DFT results

We ran r2SCAN with HSE06 band edges on the silver interstitial (Ag_i) in cubic Y2O3 (remark: a lower state may be missing; the guest may have taken a host atom's site; less sure for a partly filled d or f shell; the carriers may be the host's own; the host's gap may be too narrow) and found that its (+/-) transition level above the valence band is 4.32 eV and its (+/-) transition level below the conduction band is 1.33 eV.
We ran r2SCAN+rVV10 on a 6-atom Mo cluster on monolayer h-BN (lowest flat-lying form) and found that its closest Mo···Mo contact within the cluster is 2.16 Å, its shortest interatomic distance to N in the surface is 2.21 Å, its sum of the Bader charges of the cluster atoms is 1.04 e, its net Hirshfeld spin moment of the cluster is 1.7 μB and its cluster–support adhesion energy, E_adh (gas-phase cluster fixed in the adsorbed geometry as reference, positive for binding) is 2.02 eV.
When the reaction CH2* → CH* + H* on Ir(111) precovered with 3.9 C per nm² (1.03 nm² cell) is calculated with harmonic transition-state theory on r2SCAN+rVV10//rev-vdW-DF2 (remark: the same calculation in rev-vdW-DF2 missed its lab check on clean surfaces' barriers; an adsorbed state may be short-lived; the search may have missed a lower arrangement of the layer), the log10 of the forward rate constant in s⁻¹ at 200 °C is 13.0, the log10 of the forward rate constant in s⁻¹ at 300 °C is 13.1 and the log10 of the forward rate constant in s⁻¹ at 400 °C is 13.1.
We ran r2SCAN+rVV10 on NH2 on hydroxylated m-HfO2 (-111) with 2.3 on-top OH, 2.3 bridging OH and 2.3 co-adsorbed H2O molecules per nm² (not dissociated, surface concentration 0.76E14 cm-2) and found that its distortion energy of the surface on adsorption is 0.19 eV, its molecular deformation energy on adsorption is 0.04 eV, its adsorbate-surface interaction energy relative to the deformed fragments is -1.31 eV, its E_c^nl contribution to E_ads is -0.16 eV, its ΔZPE of adsorption is 0.13 eV and its highest harmonic wavenumber of the adsorbate is 3552 cm-1.
When F on O's site in amorphous In-Ga oxide (In:Ga = 2:1) (at an O site originally bonded to Ga at 1.87 Å, Ga at 1.89 Å, In at 2.41 Å, In at 2.47 Å, Fermi level at the conduction band minimum, against ½F2 and ½O2) is calculated with r²SCAN (remark: a learned potential made the glass; not checked against measurements; one site in one model), the ΔE_f (charge +1) is -0.46 eV.
We ran r2SCAN+rVV10 on the reaction Hf(MeCp)2Me(OMe) → Hf(MeCp)2Me* + OMe* (Hf(MeCp)2Me(OMe) = methoxo(methyl)bis(methylcyclopentadienyl)hafnium) on clean (110) facet of Mo (1.12 nm² supercell) (remark: not checked against measurements; other bonds change too) and found that its reaction energy to the adsorbed products relative to the separated reactants (annealed surface) is -3.02 eV.
When gaseous Si(OMe)2 (name: dimethoxosilicon) is calculated with ωB97M-V//ωB97X-D3(BJ), the weight of Si-centered 3s orbitals in the vertical-ionization hole orbital is 40 %, the weight of Si-centered 3p orbitals in the vertical-ionization hole orbital is 27 %, the weight of O-centered 2p orbitals in the vertical-ionization hole orbital is 22 %, the weight of C-centered 2p orbitals in the vertical-ionization hole orbital is 4 % and the root-mean-square radius of the orbital emptied on vertical ionisation is 1.6 Å.
We ran PBEsol (partly with r2SCAN force constants) + T-matrix and Boltzmann transport on Mo on B's site in cubic BAs in F-43m (charge -1, no free-carrier scattering) (remark: the same calculation in r2SCAN missed its lab check on dopants that give free carriers; from a small supercell, whose images affect the defect strongly) and found that its lattice heat conductivity for 1 × 10¹⁷ defects per cubic centimetre at 300 K is 1230 W/mK, its lattice component of the thermal conductivity at 300 K with 1 × 10¹⁸ defects per cm³ is 1030 W/mK, its κ_lat(300 K) at a defect concentration of 1×10¹⁹ cm⁻³ is 469 W/mK, its lattice thermal conductivity at 300 K for a defect concentration of 1 × 10²⁰ cm⁻³ is 127 W/mK and its κ_L at 300 K with 1 × 10²¹ defects/cm³ is 40.1 W/mK.
We ran HSE on potassium substituting for aluminum (KAl) in AlN (remark: this charge state isn't settled) and found that its shortest K–N bond length, q = +2 is 2.33 Å, its displacement of K from the lattice site in charge state +2 is 0.01 Å, its shortest K–N bond length, q = +1 is 2.32 Å, its displacement of K from the lattice site in charge state +1 is 0.09 Å, its shortest K–N bond length, q = -1 is 2.29 Å and its displacement of K from the lattice site in charge state -1 is 0.20 Å.
We ran RPBE on rescaled r2SCAN geometries on ScAl in Pm-3m and found that its formation enthalpy is -0.43 eV per atom.
We ran transition-state theory on optB88-vdW//r2SCAN+rVV10 on the reaction Hthd → thd* + H* (by O-H scission, opening one of the surface's Si-O bonds; Hthd = 2,2,6,6-tetramethyl-3,5-heptanedione (enol)) on amorphous SiO2 with 4.1 OH per nm² (1.45 nm² cell, gas at 10 Pa) (remark: r2SCAN+rVV10 missed its lab check on sticking probabilities; one patch of a glass that a learned potential made; the slab has a lower form; with estimated vibrations) and found that its log10 of the forward rate constant from the adsorbed state (s⁻¹) at 250 °C is -1.4.
When a parallel MoSe2 bilayer whose stacking order changes from AbA BcB to AbA CaC as one layer slides over the other (out-of-plane pressure of 4 GPa, stacking labeled bottom to top, anions in uppercase) is calculated with rev-vdW-DF2 (remark: not checked against measurements; sensitive to the choice of valence shells), the shear domain wall energy γ_DW from the Frenkel-Kontorova model is 1.445 eV/nm, the line energy of a tensile domain wall in the Frenkel-Kontorova model is 2.309 eV/nm and the tensile domain wall width (Frenkel-Kontorova model) is 3.75 nm.
We ran r2SCAN+rVV10//rev-vdW-DF2 on an additional CO on Ru(0001) already covered with 5.9 CO/nm² (surface cell area 1.02 nm²) (remark: the same calculation in rev-vdW-DF2 missed its lab check on clean surfaces) and found that its adsorption energy E_ads (negative = bound) is -2.06 eV and its adsorption energy difference from the bare surface (positive if weaker) is 0.16 eV.
When [CrF5(H2O)]²⁻ in aqueous solution (S = 3/2 state in an octahedral environment) is calculated with ωB97M-V/SMD//B3LYP-D4 with 12 explicit outer waters, the intrinsic atomic orbital charge summed over the explicit outer waters is -0.40 e.
When a Ga atom (bonded to 4 O; 2.75 Å from the defect) at interstitial H (charge -1; as H on metal; nearest metals Ga at 1.6 Å, Ga at 2.3 Å, Ga at 2.6 Å, Ga at 2.7 Å and Ga at 3.1 Å) in amorphous Ga2O3 is calculated with r²SCAN (remark: such values missed their lab check; a learned potential made the glass; usually not the lowest form at this charge; includes a lasting rearrangement of the glass), the C_Q(⁷¹Ga) is 13.4 MHz and the EFG asymmetry parameter η is 0.51.
When the gas-phase dissociation Me2NNH2⁺ → CH3N(CH2)NH2⁺ + H (parent molecule: 1,1-dimethylhydrazine) is calculated with ωB97M-V//ωB97X-D3(BJ) (remark: not checked against measurements), the energy of dissociation at 0 K is 2.33 eV.